Computed values

Crystal & Symmetry & System & Method & Result \\
\hline
Zr2ZnN & Cmcm & (100) surface, 6.5 Å film & r2SCAN meta-GGA & ⟨d$_{NN}$⟩ 2.272 Å; slab thickness between the outermost nuclei 5.127 Å; min. internuclear distance 2.078 Å \\
TiCr$_2$Mn & F$\bar{4}$3m & point defect Cr$_\text{Ti}$ (q = 0), 32-atom cell & vdW-DF2 & density of states N(E) averaged over approximately E$_F$ ± 0.4 eV 0.702 states/eV per atom \\